[optB88-vdW//rev-vdW-DF2] Ru(CH2CHCHCH2)(CO)3(g) + 4/3 HCHO(g) → Ru(s) + 2 C2H2(g) + 13/3 CO(g) + 7/3 H2(g) (remark: this method missed its lab check, putting depositions too far uphill): electronic reaction energy = 7.33 eV, reaction free energy with each gas at 1 bar (200 °C) = 2.28 eV, reaction free energy with each gas at 1 bar (300 °C) = 1.38 eV, reaction free energy with each gas at 1 bar (400 °C) = 0.49 eV
[B2GP-PLYP-D3(BJ)//ωB97X-D3(BJ)] gas-phase dissociation NiCl2(cod) → NiCl(cod) + Cl, cod: 1,5-cyclooctadiene (remark: not checked against measurements; the double hybrid and the other functionals disagree): bond dissociation energy at 0 K = 2.05 eV
[transition-state theory on r²SCAN+rVV10] bare W(110) surface, reaction C4H11OSi* + H2O → SiMe3(OMe) + OH* at a full inhibitor layer of methoxytrimethylsilane (bound by SiMe3(OMe) → SiC4H11O* + ½ H2; 2.7 per nm²), 1.48 nm² periodic slab, gas held at 10 Pa (remark: this method missed its lab check on layers' densities and losses; some of the layer's molecules broke further as it was packed): Arrhenius activation energy of the reaction from the adsorbed state (250 °C) = 0.55 eV, log10 of the prefactor of the reaction from the adsorbed state in s⁻¹ (250 °C) = 11.2, log10 of the rate constant of the reaction from the adsorbed state in s⁻¹ (250 °C) = 5.9, log10 of the reverse rate constant in s⁻¹ (250 °C) = 1.7, log10 of the reaction probability per collision (250 °C) = -6.3
[LAK ΔSCF on r²SCAN geometries] a-In–Ga–Zn–O with cation ratio In:Ga:Zn = 4:2:3, Zn atom (neighbours O at 1.94, 2.02, 2.03, 2.15 and 2.31 Å; nearest metal In at 2.94 Å; 2.32 Å from the defect) at interstitial H (charge +1; as a hydroxyl; nearest metals Zn at 2.3 Å, In at 2.4 Å, Ga at 2.5 Å, Zn at 2.7 Å and In at 3.0 Å) (remark: not checked against measurements; a learned potential made the glass; includes a lasting rearrangement of the glass; without the cell's charged background, about 0.2 eV higher per unit of positive charge): core-level Zn 2p binding-energy shift (relative to its element's mean in the defect-free film) = 0.46 eV
[LAK on r²SCAN geometries] a-In–Ga–Zn–O with cation ratio In:Ga:Zn = 1:3:6, O atom (bonded to 3 Zn; 3.21 Å from the defect) at an O vacancy holding one H (charge +1; as H on metal; the missing O was bonded to 2 Ga and 2 Zn; nearest metals Ga at 1.9 Å, Zn at 2.1 Å, Zn at 2.5 Å, Ga at 3.0 Å and Zn at 3.1 Å) (remark: such values missed their lab check; a learned potential made the glass): quadrupole coupling C_Q of ¹⁷O = 4.36 MHz
[DFT-r2SCAN] amorphous InGaZnO4, In atom (bonded to 5 O at 2.08 to 2.31 Å), defect-free, quenched sample 7 (remark: such values missed their lab check, which had only other elements; a learned potential made the glass): quadrupole coupling C_Q of ¹¹⁵In = 170 MHz, field-gradient asymmetry η = 0.14
[scalar-relativistic MP2] an isolated pair of neutral Al and Ar atoms, lowest electronic state found, relative to the separate atoms (remark: not checked against measurements): interaction energy (2.8 Å apart) = 0.173 eV, interaction energy (3 Å apart) = 0.075 eV, interaction energy (3.25 Å apart) = 0.013 eV
[HSE06 ΔSCF on r²SCAN geometries] cubic Y2O3 in Ia-3, Sn on Y's site, charge -1, on the Y site with 6 O at 2.28 Å, atom: O with 3 Y at 2.17 to 2.27 Å and 1 Sn at 2.55 Å, 2.5 Å from the defect (remark: such values missed their lab check): core-level O 1s binding-energy shift (relative to the perfect crystal) = -0.80 eV
[rev-vdW-DF2] NiAl (nickel monoaluminide) in #221, (110) slab (remark: not checked against measurements): surface energy = 1.75 J/m2
[binary-encounter-Bethe (BEB) theory on Hartree-Fock orbitals with an ωB97M-V threshold] gaseous Re(OH), name: hydroxorhenium (remark: not checked against measurements; Hartree-Fock's electronic state may differ from DFT's): total electron-impact ionization cross section at 8 eV = 0.000466 Å², total electron-impact ionization cross section at 10 eV = 0.408 Å², total electron-impact ionization cross section at 12 eV = 0.958 Å², total electron-impact ionization cross section at 15 eV = 1.94 Å², total electron-impact ionization cross section at 20 eV = 3.53 Å², total electron-impact ionization cross section at 30 eV = 5.51 Å²
[r²SCAN+rVV10] SOCl2 adsorbate on TiN(111) capped with a saturated NH layer in place of the next N layer, molecular adsorbate, areal density 1.08 nm⁻² (remark: an idealized termination; at best metastable, as a reacted form is lower in r2SCAN+rVV10; a bond of the surface opens): net Bader charge on the adsorbate = -1.32 e, work function change on adsorption = 2.65 eV
[DFT-r2SCAN] a-InZnO (In:Zn = 5:1), In atom (bonded to 6 O; 3.24 Å from the defect) at interstitial H (charge -1; as H on metal; nearest metals In at 1.9 Å, In at 1.9 Å, In at 2.1 Å, In at 3.0 Å and In at 3.2 Å) (remark: such values missed their lab check, which had only other elements; a learned potential made the glass; usually not the lowest form at this charge; the sign means little, as η is near 1): quadrupole coupling C_Q of ¹¹⁵In = -188 MHz, field-gradient asymmetry η = 0.98
[PBE0-D3(BJ)//ωB97X-D3(BJ)] ion-pair production in the gas phase (e + AsOCl2 → AsCl2⁺ + O⁻ + e) (remark: not checked against measurements): thermochemical threshold energy at 0 K = 10.54 eV
[ωB97M-V/SMD//B3LYP-D4 with no outer waters] aqueous complex formation ([Cu(H2O)6]^2+ + C7H5N2^- = [Cu(C7H6N2)(OH)(H2O)4]^+ + H2O), ligand, in any protonation state: benzimidazole (remark: this method missed its lab check; the method's mean absolute error on like measurements is 8.1 log units): log10 of the binding constant at 25 °C = 15.0, standard Gibbs energy of reaction at 25 °C = -85.4 kJ/mol
[ωB97M-V/SMD//B3LYP-D4] third transition state in the aqueous cleavage of the Sn-O bond of Sn(OH)3-OSi(OH)3 (a cluster model of a silicate of Sn) by F⁻, 3 further explicit waters, etchant at 1 mol/L, a path on which the metal first binds the new group; at this point: Sn-O breaks: Sn-O Wiberg bond order (bond to the leaving group) = 0.04, intrinsic atomic orbital charge on the central Sn = 2.00 e, intrinsic atomic orbital charge on the leaving O = -0.93 e
[DFT-HSE06] monoclinic zirconium dioxide in #14, Si_Zr, total magnetic moment 0 μB for q = 0 and 1 μB for q = -1, metastable configuration at q = 0 (remark: such values missed their lab check): relaxation energy (charge 0, from the geometry of charge -1) = 1.98 eV, Huang Rhys factor (charge 0, from the geometry of charge -1) = 42, effective phonon energy (charge 0, along the 0/-1 configuration coordinate) = 44 meV, effective phonon energy (charge -1, along the 0/-1 configuration coordinate) = 26 meV
[r²SCAN-D4/SMD//B3LYP-D4 with no outer waters] aqueous conversion of [Cu(H2O)6]²⁺ (octahedral, doublet) to [Cu(H2O)5]²⁺ (square pyramidal, doublet), reaction balanced with liquid water (remark: not checked against measurements): standard Gibbs energy change at 25 °C = 5.8 kJ/mol
[HSE06 (partly with r²SCAN force constants) + T-matrix and Boltzmann transport] α-aluminum oxide, C_Al, neutral, off-center C, 1 unpaired electron, defect concentration 1×10²⁰ cm⁻³, directionally averaged (remark: the same calculation in r2SCAN missed its lab check; leaves out scattering by the defect's spin or reorientation): lattice thermal conductivity at 300 K (with only the defect's mass change) = 36.5 W/(m K), lattice thermal conductivity at 300 K (with only the defect's force-constant change) = 31.0 W/(m K)
[RPBE on rescaled r²SCAN geometries] Ir (iridium) in #225, free-standing 1.24 nm diameter [110] nanowire, 23 atoms per unit cell (remark: not checked against measurements): excess energy over the bulk crystal (0 K) = 0.723 eV/atom, excess energy per nominal surface area (0 K) = 2.47 J/m²
[r²SCAN+rVV10] amorphous CaMgSi2O6 network, reaction Si-O + H2O → Si-OH + H-O of one molecule with one Si-O bond, single site picked for low TS energy, d(Si–O) = 1.61 Å, attacked Si coordination 4 O, leaving O coordination 1 Si + 3 Ca, angles to the bond at that O = 94°, 105°, 136° (remark: this method missed its lab check on reaction energies; a learned potential made the glass; other bonds change too; the search is unsure in glasses with a metal; the attacked bond doesn't fully break): free energy of reaction (each gas at 1 bar, 25 °C) = 0.45 eV, free energy of reaction (each gas at 1 bar, 400 °C) = 1.11 eV, free energy of reaction (each gas at 1 bar, 900 °C) = 1.96 eV
[RPBE//rev-vdW-DF2] dissociation of adsorbed CH2C(C)N into CH2CC* and N* on Al-terminated Al3Ta(110): activation barrier from the adsorbed reactant = 1.36 eV
[r²SCAN+rVV10] hydroxylated β-Ga2O3(010) with 5.8 terminal and 5.8 bridging OH/nm², reaction O-H* + Sn(tBu)(NMe2)3 → O-Sn(tBu)(NMe2)2* + HNMe2 (first ligand exchange), lateral cell area of 1.37 nm² (remark: other bonds change too): H-N distance at the transition state (a bond that the reaction forms) = 1.35 Å, Sn-O distance at the transition state (a bond that the reaction forms) = 3.32 Å, O-H distance at the transition state (a bond that the reaction breaks) = 1.15 Å, Sn-N distance at the transition state (a bond that the reaction breaks) = 2.13 Å, lower bound on the transition state's imaginary frequency = 240 cm-1
[DFT-r2SCAN] silicon-I, Ga hopping between interstitial positions, path: the lowest for long-range travel, charge +1 (remark: this method missed its lab check): lowest principal value of the saddle's elastic dipole less the ground state's orientation average (positive if it expands the crystal) = -8.5 eV, middle principal value of the saddle's elastic dipole less the ground state's orientation average (positive if it expands the crystal) = 6.8 eV, highest principal value of the saddle's elastic dipole less the ground state's orientation average (positive if it expands the crystal) = 6.8 eV
[r²SCAN-D4//ωB97X-D3(BJ)] reaction CuCl(OH)(g) → CuCl(g) + OH(g) (remark: not checked against measurements; the double hybrid and the other functionals disagree): bond dissociation energy at 0 K = 3.04 eV
[HSE06 on r²SCAN geometries] a-In–Ga–Zn–O with cation ratio In:Ga:Zn = 1:2:1, O atom (bonded to 1 In, 1 Ga and 1 Zn; 3.38 Å from the defect) at an O vacancy holding one H (charge +1; as H on metal; the missing O was bonded to 1 In, 1 Ga and 1 Zn; nearest metals Ga at 1.8 Å, In at 2.1 Å, Zn at 2.5 Å, Ga at 2.8 Å and Zn at 3.4 Å) (remark: such values missed their lab check; a learned potential made the glass): quadrupole coupling C_Q of ¹⁷O = 5.21 MHz
[rev-vdW-DF2//r²SCAN+rVV10] bare Cu(111), reaction MoCl5 → MoCl4* + Cl* at a full inhibitor layer of ethanol (bound by EtOH → C2H5O* + ½ H2; 4.7 per nm²), 1.48 nm² cell (remark: not checked against measurements; the inhibitors move aside, over an unknown barrier): reaction energy (from the separated reactants to the adsorbed products) = -1.70 eV
[PBE0-D3(BJ)//ωB97X-D3(BJ)] H atom loss from gaseous Si2H3 to form SiHSiH, parent molecule: disilenyl radical (remark: not checked against measurements): bond dissociation energy at 0 K = 2.14 eV
[LAK on r²SCAN geometries] a-GaZnO (Ga:Zn = 1:2), Zn atom (neighbours O at 1.93, 1.95 and 1.96 Å; H at 1.68 Å; nearest metal Zn at 2.89 Å; 1.68 Å from the defect) at interstitial H (charge 0; as H on metal; nearest metals Zn at 1.7 Å, Zn at 1.9 Å, Ga at 2.9 Å, Zn at 3.6 Å and Ga at 3.7 Å) (remark: a learned potential made the glass; the structure isn't a minimum in HSE06; this form is never the stable one in HSE06): net s spin on the atom (in its PAW sphere) = -0.012 electrons, net p spin on the atom (in its PAW sphere) = 0.014 electrons, net d spin on the atom (in its PAW sphere) = 0.089 electrons
[PBE0-D3(BJ)//ωB97X-D3(BJ)] gas-phase dissociative ionization e⁻ + InCl(OiPr) → In(OiPr)⁺ + Cl + 2 e⁻ (remark: not checked against measurements): thermochemical threshold energy at 0 K = 10.19 eV
[ωB97M-V/SMD//B3LYP-D4 with no outer waters] [Cu(C6H4N3)(H2O)] in water, linear, singlet, ligand bound by 1 ring N; ligand, in any protonation state: benzotriazole: HOMO energy = -8.424 eV, LUMO energy (may be a diffuse state) = 0.627 eV, continuum solvation energy = -115.3 kJ/mol, dipole moment = 13.32 D
[DFT-r2SCAN] 4H polytype of SiC (P6₃mc) in which aluminum occupies 1.56% of the carbon sites (7.6×10²⁰ dopants per cm³), periodic array of neutral dopants, site beside 4 Si (hexagonal), at the undoped r2SCAN lattice, site symmetry 3m (remark: not checked against measurements; another form is close in energy, and other methods may prefer it): mean nearest-neighbor distance of Al = 2.204 Å, shortest nearest-neighbor distance of Al = 2.195 Å, longest nearest-neighbor distance of Al = 2.207 Å, displacement of Al from the lattice site = 0.02 Å, magnetic moment per dopant = 1 μB, mean nearest-neighbor distance of the replaced atom in the undoped host = 1.886 Å
[PBE0-D3(BJ)/SMD//B3LYP-D4] the aqueous cleavage of the Si-N bond of Si(OH)2F-NHSiH3 (a cluster model of silicon nitride) by water, 3 further explicit waters, in pure water, associative path (remark: this method missed its lab check): Gibbs energy of the reactant complex relative to the separated reactants (25 °C) = 5.4 kJ/mol, Gibbs energy of the first transition state relative to the separated reactants (Si-O forms, 25 °C) = 38.4 kJ/mol, Gibbs energy of the first intermediate relative to the separated reactants (adduct, 25 °C) = 28.7 kJ/mol, Gibbs energy of the second intermediate relative to the separated reactants (adduct, 25 °C) = 43.9 kJ/mol, Gibbs energy of the third transition state relative to the separated reactants (H transfer, 25 °C) = 51.3 kJ/mol, Gibbs energy of the third intermediate relative to the separated reactants (adduct, 25 °C) = 2.8 kJ/mol